{"compound": "W₂MoNbSe₈", "space_group": "Pmm2", "method": "rSCAN", "remark": "doubtful: it includes the strain energy of another functional's geometry", "energy relative to the composition-weighted average of NbMo₃Se₈ and NbW₃Se₈ in their Pmm2 forms [meV atom⁻¹]": -1.788}
{"compound": "WMo₂NbSe₈", "space_group": "Pmm2", "method": "PET-OMAD-S (machine-learned potential)", "remark": "doubtful: it includes the strain energy of another functional's geometry", "energy relative to the composition-weighted average of NbMo₃Se₈ and NbW₃Se₈ in their Pmm2 forms [meV atom⁻¹]": -0.217}